Formula, Symmetry, Case, Theory, Remark, Result
Zr6PtSb2, P31m, -, r²SCAN, -, lattice parameter along the a axis 7.849 Å; lattice parameter c 3.712 Å
ordered Al0.375Ga0.625P0.5As0.5, #2, -, GGA-PBEsol, -, mean Ga–neighbor distance (6 nearest neighbors) 2.609 Å
MoCoGe4, Pmc21, -, HSE06, doubtful: it includes the strain energy of another functional's geometry, E_form 0.04 eV atom⁻¹
Sr2ScZrO6, #14, "neutral vacant Zr site, periodic cell with 40 atoms", r²SCAN, -, average outward displacement of the defect's nearest neighbors 0.064 Å; largest host-atom relaxation distance 0.356 Å
Sc2FePt, -, "(110) film, slab thickness of about 11 Å", HSE06, -, net magnetization 0.31 μB per atom
Ir4Rh4Ni, -, "(110) film, about 11 Å thick (on the ordered crystal's own axes)", HSE06, -, electronic density of states near the Fermi level (within about 0.2 eV) 0.775 states/eV per atom
TiSiO4, #113, -, HSE06, -, calculated lowest direct band-gap energy E_dir 3.399 eV
In7Al28As12S2Sb21, #1, dopants close together, HSE06, -, calculated widest band gap in the vicinity of the Fermi level 0.627 eV; calculated energy gap between occupied and unoccupied states 0.627 eV
RbGeSbBr6, #149, -, sX-LDA, -, calculated lowest direct band-gap energy E_dir 3.095 eV
TiAu2, #139, "(101) face, slab thickness = 9.5 Å", HSE06, doubtful: it includes the strain energy of another functional's geometry, surface energy γ 1.87 J/m2
AgAuCu2F12, C2, -, GGA-PBEsol, -, maximum site-projected spin moment 0.302 μB; alloy formation enthalpy from the P312 parent compounds AgCuF6 and AuCuF6 -11.09 meV per atom
Co6AlAgCu6, #6, -, MACE-MPA-0 (machine-learned potential), -, volume 12.1 Å³/atom